Simulation summary

| crystal | case | method | remark | molecular adsorption energy (negative if bound) [eV] |
|---|---|---|---|---|
| clean ruthenium (0001) surface | WCl5 adsorbed, 1.01 nm² cell | r2SCAN+rVV10 | - | -5.34 |
| methylated amorphous SiO$_2$ as a model for SiOCH, with 2.8 Si–CH$_3$ nm⁻² and 1.4 OH nm⁻² | tricarbonyl(trimethylenemethane)ruthenium adsorbed on a full inhibitor layer of octylphosphonic acid (bound by OctPO3H2 + OH* → PC8H18O3* + H2O; 0.7 per nm²), 1.45 nm² cell | HSE06-D3(BJ)//r2SCAN+rVV10 | not checked against measurements; one patch of a glass that a learned potential made; the slab may have a lower form | -0.72 |
| clean tungsten (110) surface | MoO2Cl2 adsorbed on a full inhibitor layer of acetic acid (bound by AcOH → C2H3O2* + ½ H2; 7.4 per nm²), 1.48 nm² cell | r2SCAN+rVV10 | not checked against measurements; the adsorbed precursor is ionized, so this holds only at about one per cell | -0.83 |
| clean molybdenum (110) surface | MoCl5 adsorbed on a full inhibitor layer of 2,2,6,6-tetramethyl-3,5-heptanedione (enol) (bound by Hthd → C11H19O2* + ½ H2; 1.3 per nm²), less one molecule per cell,, 1.54 nm² cell | r2SCAN+rVV10 | not checked against measurements | -7.27 |
| TiN (100), bare | bis(cyclopentadienyl)ruthenium adsorbed on a full inhibitor layer of butanethiol (bound by BuSH → C4H9S* + ½ H2; 5.6 per nm²), 1.78 nm² cell | r2SCAN+rVV10 | not checked against measurements; the reference layer relaxed to a lower form | -0.46 |
| non-crystalline Si$_3$N$_4$ with 4.3 surface NH$_2$ and 4.3 surface NH per square nanometer | MoO2Cl2 adsorbed on a full inhibitor layer of CF3C2H4SH (bound by CF3C2H4SH + NH2* → C3H4SF3* + NH3; 3.4 per nm²), less one molecule per cell,, 1.16 nm² cell | optB88-vdW//r2SCAN+rVV10 | not checked against measurements; one patch of a glass that a learned potential made; the reference layer relaxed to a lower form; the slab has a lower form | -0.90 |
| amorphous HfO2 with 6.7 F per nm² | aniline adsorbed, 1.19 nm² cell | optB88-vdW//r2SCAN+rVV10 | not checked against measurements; includes a rearrangement of the surface; one patch of a glass that a learned potential made; the slab has a lower form | -1.51 |